compound; system; theory; remark; result
the gas-phase ion-pair formation e⁻ + MnCp(CO)2(CNMe) → MnCp(CO)2⁺ + CNMe⁻ (as loosely held pieces) + e⁻; CNMe: methyl isocyanide; ωB97M-V//ωB97X-D3(BJ); "not checked against measurements; far from the other functionals; the double hybrid and the other functionals disagree; a ground state's spin is unsure"; thermochemical onset at 0 K 8.58 eV
Si2Cl6 adsorbed on bare β-Si3N4(0001); coverage 0.67 per nm², intact; rev-vdW-DF2//r2SCAN+rVV10; "not checked against measurements; partly dissociated, with a bond stretched by over 18%; the surface is metastable, as it has a lower form; at best metastable, as a reacted form is lower in r2SCAN+rVV10"; E_slab+ads − E_slab − E_ads,free -3.44 eV
a-Si2N2O (1.7 NH2 nm⁻², 3.4 OH nm⁻², 3.4 NH nm⁻²); etch step (*N)(*O)2SiF + HF(g) → (*O)2SiF2 + *NH (HF breaking the Si-N back bond), initial d(Si–F) = 1.59 Å, d(Si–O) = 1.62 and 1.62 Å, d(Si–N) = 1.70 Å at the reacting Si, cleaved bond 1.70 Å, cell area 1.18 nm²; r2SCAN+rVV10; "its edge-sharing tetrahedra may be unusually reactive; one patch of a glass that a learned potential made; one site of one small amorphous model; the surface is metastable, as it has a lower form"; "d(Si–F) of the new bond in the product 1.58 Å; d(N–H) of the new bond in the product 1.00 Å"
amorphous In-Ga-Zn-O (In:Ga:Zn = 1:1:4); "Zn atom (bonded to 4 O; 3.48 Å from the defect) at interstitial H (charge -1; as H on metal; nearest metals Zn at 1.8 Å, Ga at 1.8 Å, Zn at 2.2 Å, Zn at 2.5 Å and Zn at 2.7 Å)"; r²SCAN; "not checked against measurements; a learned potential made the glass; usually not the lowest form at this charge; without the cell's charged background, about 0.2 eV higher per unit of positive charge; with the core hole its sign may differ"; "initial-state Zn 1s core-level shift (CLS) from the mean Zn binding energy in the defect-free film 0.13 eV; Zn 1s binding energy shift in the initial-state approximation, relative to the same atom without the defect 0.10 eV"
Ru(0001), with a quarter layer of O in hcp hollows (2×2); band of the antisymmetric C-H stretch of CH3 bonded to three Ru (one mode per cell) at the reacting site after the step AlMe3 → AlMe2* + Me*, 1.0 nm² cell; GGA-PBEsol; "not checked against measurements; the product may have lower forms"; surface-normal component of the infrared intensity per cell 0.1 km/mol
otherwise H-covered 3C-SiC(001)-2×1; reaction CH3Cl(g) → CH3* + Cl* (dissociative adsorption) at the two atoms of one dimer (bare Si and bare Si), 1.52 nm² cell; transition-state theory on HSE06-D3(BJ)//r2SCAN+rVV10; r2SCAN+rVV10 missed its lab check on barriers; "log₁₀ of the rate of crossing the barrier from the gas, per free site, in s⁻¹, at p = 1 Torr and T = 1100 °C 3.9; log₁₀ of the rate of crossing the barrier from the gas, per free site, in s⁻¹, at p = 1 Torr and T = 1350 °C 3.9; log₁₀ of the rate of crossing the barrier from the gas, per free site, in s⁻¹, at p = 1 Torr and T = 1600 °C 3.9; log₁₀ of the first-order rate constant for reaction from the adsorbed state, in s⁻¹, at 1100 °C 11.4; log₁₀ of the first-order rate constant for reaction from the adsorbed state, in s⁻¹, at 1350 °C 11.7; log₁₀ of the first-order rate constant for reaction from the adsorbed state, in s⁻¹, at 1600 °C 12.0"
one H2S molecule on H-terminated porous monolayer h-BN (free-standing, ten-atom two-fused-ring pore, 8 rim atoms with one H each); relaxed defect with distinct sides, one designated upper; r2SCAN+rVV10; r2SCAN+rVV10 missed its lab check on the few such cases measured; "energy at the translocation transition state relative to the isolated gas species and membrane 0.281 eV; adsorption energy in the physisorption well on the upper side, negative if bound -0.250 eV; barrier to pass through the sheet from the upper-side physisorption well 0.53 eV"
low-cristobalite SiO2(101) (single-silanol coverage: 4.9 nm⁻²); "band of the C-H stretch of CH bonded to two C and Ir (mixed with the antisymmetric C-H stretch of CH2 bonded to two C; 5 modes per cell) at the reacting site after the step O-H* + Ir(EtCp)(cod) → O-Ir(cod)* + EtCpH (cod = 1,5-cyclooctadiene), 1.6 nm² supercell"; r2SCAN+rVV10; the product may have lower forms; "average interatomic distance in the bonds that stretch 1.093 Å; Cartesian interatomic force constant along the bond 30.1 eV/Å²; relative weight of the specified vibration in the band 62 %"
amorphous Ga2O3; "Ga atom (bonded to 4 O; 3.40 Å from the defect) at interstitial H (charge -1; as a hydroxyl; nearest metals Ga at 2.4 Å, Ga at 2.5 Å, Ga at 2.8 Å, Ga at 3.0 Å and Ga at 3.0 Å)"; r²SCAN; "not checked against measurements; a learned potential made the glass; metals trap two of the electrons; includes a lasting rearrangement of the glass; without the cell's charged background, about 0.2 eV higher per unit of positive charge; with the core hole its sign may differ"; "initial-state Ga 1s core-level shift (CLS) from the mean Ga binding energy in the defect-free film 0.30 eV; Ga 1s binding energy shift in the initial-state approximation, relative to the same atom without the defect -0.06 eV"
one adsorbed Ta atom on a (0001)-oriented Ti substrate compressed by 1.5% along both in-plane directions; -; transition-state theory on PBEsol; "not checked against measurements; the program warned about an electronic state; functionals disagree on its spin; only a scale, as the barrier is under 3 kT"; "adatom hop rate per path along the easy diffusion direction at 25 °C 1.2e+11 s⁻¹; adatom hop rate per path along the easy diffusion direction at 100 °C 1.9e+11 s⁻¹; adatom hop rate per path along the easy diffusion direction at 250 °C 3.4e+11 s⁻¹; adatom hop rate per path along the easy diffusion direction at 400 °C 4.7e+11 s⁻¹"
reaction Al(dmap)(CH3)* → Al(CH3)* + dmap* on Al/Cu-terminated θ-CuAl2(101); dmap: 1-dimethylamino-2-propoxide; harmonic transition-state theory on rev-vdW-DF2; this method missed its lab check on barriers; "log10 k_fwd (s⁻¹) at 200 °C -0.8; log10 k_fwd (s⁻¹) at 300 °C 1.7; log10 k_fwd (s⁻¹) at 400 °C 3.5; log10 of the reverse rate constant in s⁻¹ at 300 °C, per site at unit coverages 4.8"
wurtzite AlN; pair made of a sulfur-on-nitrogen substitution and a hafnium-on-aluminum substitution, charge +1, spin 1/2, about Cs symmetry, nucleus: N with 3 Al at 1.86 to 1.88 Å and 1 Hf at 2.11 Å, 2.11 Å from the atom with the most spin; r2SCAN on HSE06 geometries; in a test radical the isotropic part was over 25% off the all-electron value; "a_iso(¹⁴N) 1.30 MHz; ¹⁴N anisotropic hyperfine constant b (A∥ = a + 2b) 2.10 MHz"